triclinic ScInSiGeO₇ (P1, #1)
functional: WC
remark: doubtful
harmonic mean of the directional hole effective masses: 2.165 m0

alpha-CsPbI3 (Pm-3m)
functional: PBE
harmonic mean of the directional hole effective masses: 0.155 m0

tetragonal KLaZrSnO₆ (I4/mmm, #139)
functional: PBEsol
remark: doubtful
harmonic mean of the directional hole effective masses: 1.545 m0

Cd10Hg2SeSTe10 (P1)
functional: optB88-vdW
remark: doubtful: the gap is so narrow that the bands may be inverted
harmonic mean of the directional hole effective masses: 0.081 m0

Cu3NbSeS3 (R3m)
functional: PBE
harmonic mean of the directional hole effective masses: 0.762 m0
G_Hill: 24.68 GPa
E_Hill: 60.89 GPa
maximum phonon frequency at Γ (simulation cell): 415.1 cm-1
excess enthalpy over a mechanical mixture of P4̄3m Cu₃NbS₄ and P4̄3m Cu₃NbSe₄: -2.491 meV atom⁻¹
Poisson's ratio (Voigt–Reuss–Hill average): 0.233

rhombohedral LaAlO₃ (R3̄c, #167)
functional: LAK
harmonic mean of the directional hole effective masses: 1.679 m0

monoclinic TiSiO₄ (P2, #3)
functional: PBEsol
remark: doubtful
harmonic mean of the directional hole effective masses: 2.250 m0

orthorhombic Li₄SiCPN₃ (Amm2, #38)
functional: PBE
remark: doubtful
harmonic mean of the directional hole effective masses: 0.927 m0

monoclinic AlIn₂Ga₃P₆ (Cm, #8)
functional: revPBE+D3(BJ)
harmonic mean of the directional hole effective masses: 0.232 m0
excess enthalpy over a mechanical mixture of Cm InGaP₂ and Cm AlGaP₂: 13.81 meV atom⁻¹

HfSSe (C2/m)
functional: rev-vdW-DF2
harmonic mean of the directional hole effective masses: 0.263 m0

monoclinic SnPtS₄ (P2/m, #10)
functional: PBE+D3(BJ)
harmonic mean of the directional hole effective masses: 0.501 m0
G_Hill: 30.32 GPa
E_Hill: 74.39 GPa
Poisson's ratio (Voigt–Reuss–Hill average): 0.227

Mo2S3Se (Cm)
functional: GLLB-SC
harmonic mean of the directional hole effective masses: 0.830 m0